| Compound | Symmetry | Method | Directionally averaged hole effective mass (harmonic mean) [mₑ] | Voigt–Reuss–Hill shear modulus [GPa] | Hill-averaged Young's modulus [GPa] | C11 [GPa] | C12 [GPa] |
|---|---|---|---|---|---|---|---|
| rhombohedral Cd2BiSbO6 | R-3, rhombohedral | DFT (PBEsol) | 1.077 | 52.65 | 137.8 | 239.5 | 116.6 |